{"compound": "4H-SiC", "system": "calcium incorporated on the silicon sublattice (Ca_Si), 4H polytype, charge 0, spin 1, on the quasi-cubic site of Si, about Cs symmetry, nucleus: C with 4 Si at 1.87 to 1.90 Å, 2.76 Å from the atom with the most spin, mean of 2 alike", "method": "HSE06", "principal ¹³C hyperfine value (smallest in size) [MHz]": 4.86, "principal ¹³C hyperfine value (middle in size) [MHz]": 4.96, "principal ¹³C hyperfine value (largest in size) [MHz]": 15.4, "core-polarization part of the isotropic ¹³C hyperfine coupling [MHz]": -3.65}
{"compound": "C", "space_group": "Fd-3m, No. 227", "system": "tin-vacancy complex (V_C–Sn_C), charge -1, spin 1/2, about C2h symmetry, nucleus: C with 3 C at 1.51 Å and 1 Sn at 2.08 Å, 2.84 Å from the atom with the most spin, mean of 2 alike", "method": "HSE06", "principal ¹³C hyperfine value (smallest in size) [MHz]": -8.95, "principal ¹³C hyperfine value (middle in size) [MHz]": -9.28, "principal ¹³C hyperfine value (largest in size) [MHz]": -12.1, "core-polarization part of the isotropic ¹³C hyperfine coupling [MHz]": 1.20}